First-principles data

Within DFT-r2SCAN, Ni2GaSnAl in P2/c (2 + 2 superlattice) is found to have an average distance between Ga and its 11 nearest neighbours of 2.720 Å and an average distance between Sn and its 11 nearest neighbours of 2.785 Å.